At the LDA level, PtPd2Au (P4/mmm, #123) ((001) in-plane biaxial strain of +2%) shows a D(E) averaged from about 0.2 eV below to about 0.2 eV above EF of 1.421 states/eV per atom, an average electron speed at the Fermi level of 2.825 10⁵ m/s and a direction-averaged in-plane stress σip (positive for tension) of 2.829 GPa.

According to PBEsol+SOC, CaLaCo4Ge4 (P4/mmm) has a D(E) averaged from about 0.2 eV below to about 0.2 eV above EF of 0.726 states/eV per atom.

At the SG4 level, BaCa2Zn2CdIn (R3m, #160) shows a D(E) averaged from about 0.2 eV below to about 0.2 eV above EF of 0.697 states/eV per atom.

According to HISS, ScRu2 (Fd-3m, #227) has a D(E) averaged from about 0.2 eV below to about 0.2 eV above EF of 0.457 states/eV per atom, a Hill shear modulus of 48.53 GPa, a Young's modulus (Voigt–Reuss–Hill average) of 135.5 GPa, a C11 of 263.2 GPa, a C12 of 192.9 GPa and a C44 of 60.22 GPa.